{"compound": "α-AlF3(11-20)", "system": "ligand transfer F* + SiCl4 → Cl* + SiFCl3, which hands Cl to a top Al atom (originally bonded to 5 F), 1.39 nm² cell", "method": "HSE06-D3(BJ)//r2SCAN+rVV10", "remark": "not checked against measurements", "energy of the deepest minimum found relative to the separated reactants [eV]": -1.14, "energy of the separated products relative to the most strongly bound state found [eV]": 0.89}
{"compound": "ScF3(100) at its fivefold site", "system": "ligand transfer F* + Hacac → acac* + HF, which hands acac to a top Sc atom (originally bonded to 5 F), 1.62 nm² cell", "method": "rev-vdW-DF2//r2SCAN+rVV10", "remark": "not checked against measurements", "energy of the deepest minimum found relative to the separated reactants [eV]": -1.94, "energy of the separated products relative to the most strongly bound state found [eV]": 1.23}
{"compound": "InF3(01-12)", "system": "ligand transfer F* + SiCl2(CH3)2 → Cl* + SiFCl(CH3)2, which hands Cl to a top In atom (originally bonded to 6 F), 1.17 nm² cell", "method": "HSE06-D3(BJ)//r2SCAN+rVV10", "remark": "not checked against measurements", "energy of the deepest minimum found relative to the separated reactants [eV]": -1.41, "energy of the separated products relative to the most strongly bound state found [eV]": 0.60}
{"compound": "(0001) surface of LaF3", "system": "ligand transfer F* + SiHCl3 → Cl* + SiHFCl2, which hands Cl to a top La atom (originally bonded to 9 F), 1.33 nm² surface cell", "method": "ωB97M-V//r2SCAN+rVV10", "remark": "not checked against measurements", "energy of the deepest minimum found relative to the separated reactants [eV]": -1.45}
{"compound": "(110) surface of ZnF2", "system": "ligand transfer F* + SOCl2 → Cl* + SOFCl, which hands Cl to a top Zn atom (originally bonded to 5 F), 1.65 nm² surface cell", "method": "rev-vdW-DF2//r2SCAN+rVV10", "remark": "not checked against measurements", "energy of the deepest minimum found relative to the separated reactants [eV]": -1.08, "energy of the separated products relative to the most strongly bound state found [eV]": 0.82}
{"compound": "fluorinated monoclinic HfO2(-111), with 18.3 F per nm²", "system": "ligand transfer F* + Sn(acac)2 → acac* + SnF(acac), which hands acac to a top Hf atom (originally bonded to 5 F and 3 O), 1.31 nm² cell", "method": "ωB97M-V//r2SCAN+rVV10", "remark": "not checked against measurements; the starting site has a lower form; the surface is metastable, as it has a lower form", "energy of the deepest minimum found relative to the separated reactants [eV]": -2.94, "energy of the separated products relative to the most strongly bound state found [eV]": 2.12}